formula & space group & functional & remark & result & expt. \\
\hline
rock-salt sodium bromide & - & PW91 & - & theoretical band gap 4.24 eV & band gap 7.7 eV (single crystal) \\
Ba$_{3}$CdO$_{4}$ & Pm-3m, no. 221 & PBEsol & - & volume 19.0 Å³ per atom & - \\
ordered Cd$_{0.5}$Zn$_{0.5}$Se & R3m, no. 160 & PBEsol & without LO-TO splitting & highest zone-center phonon frequency 211 cm⁻¹ & - \\
CsK3Br4 & Pm-3m & LAK & doubtful: it includes the strain energy of another functional's geometry & formation energy -2.08 eV per atom & - \\